{"compound": "CeLi2Rb2S4", "space_group": "C2/m, #12", "method": "r2SCAN+rVV10", "mean Bader basin volume (Rb) [Å³]": 27.9, "mean Bader basin volume (Li) [Å³]": 3.5, "mean Bader basin volume (Ce) [Å³]": 18.5, "mean Bader basin volume (S) [Å³]": 34.7}
{"compound": "BrCl2U", "space_group": "Cmcm, #63", "method": "r2SCAN+rVV10", "mean Bader basin volume (U) [Å³]": 20.7, "mean Bader basin volume (Br) [Å³]": 32.0, "mean Bader basin volume (Cl) [Å³]": 24.8}
{"compound": "Ba2IrKO4", "space_group": "I4/mmm, #139", "method": "r2SCAN", "mean Bader basin volume (K) [Å³]": 17.0, "mean Bader basin volume (Ba) [Å³]": 23.8, "mean Bader basin volume (Ir) [Å³]": 20.8, "mean Bader basin volume (O) [Å³]": 14.3}
{"compound": "CuKMnTe3", "space_group": "P21/m, #11", "method": "r2SCAN+rVV10", "mean Bader basin volume (K) [Å³]": 22.0, "mean Bader basin volume (Cu) [Å³]": 14.8, "mean Bader basin volume (Mn) [Å³]": 12.4, "mean Bader basin volume (Te) [Å³]": 39.6}
{"compound": "AlPd4Pt4", "space_group": "I4/mmm, #139", "method": "r2SCAN", "mean Bader basin volume (Pd) [Å³]": 14.9, "mean Bader basin volume (Pt) [Å³]": 17.0, "mean Bader basin volume (Al) [Å³]": 5.7}
{"compound": "Ag2InGaSe4", "space_group": "I-4", "method": "r2SCAN+rVV10", "mean Bader basin volume (Ag) [Å³]": 23.6, "mean Bader basin volume (In) [Å³]": 21.0, "mean Bader basin volume (Ga) [Å³]": 14.7, "mean Bader basin volume (Se) [Å³]": 31.3}
{"compound": "K3SmTb2S6", "space_group": "C2/m", "method": "r2SCAN+rVV10", "mean Bader basin volume (K) [Å³]": 20.7, "mean Bader basin volume (Sm) [Å³]": 17.8, "mean Bader basin volume (Tb) [Å³]": 16.3, "mean Bader basin volume (S) [Å³]": 33.2}
{"compound": "Y3As2Te", "space_group": "P-3m1", "method": "r2SCAN+rVV10", "mean Bader basin volume (Y) [Å³]": 16.0, "mean Bader basin volume (As) [Å³]": 33.7, "mean Bader basin volume (Te) [Å³]": 40.0}